DFT results

VASP (PBEsol) run on hydrogen in rhodium with 2 ppm of palladium at 150°C finished: migration barrier = 0.554 eV, binding energy of the trap = 0.0377 eV, log10 of the apparent diffusion coefficient in m²/s = -12.91, log₁₀ Φ (Φ in mol·m⁻¹·s⁻¹·Pa^−0.5) = -14.24
PBE run on hydrogen in molybdenum with 20 ppm of zirconium at 120°C finished: migration barrier = 0.119 eV, binding energy of the trap = 0.168 eV
VASP (PBEsol) run on hydrogen in copper with 100 ppm of molybdenum at 240°C finished: migration barrier = 0.410 eV, binding energy of the trap = 0.191 eV, common logarithm of the apparent Sieverts' law solubility coefficient in mol/(m³ √Pa) = -3.12, log₁₀ Φ (Φ in mol·m⁻¹·s⁻¹·Pa^−0.5) = -13.45